First-principles data

Compound  Space group  Method  Density ρ [g/cm3]  Decomposition energy ΔE_d (compound minus competing phases) [meV atom⁻¹]  DOS at E_F [per eV per atom]
C2 Ga1 Ti3  P63/mmc  DFT (LDA)  5.52  -9  0.29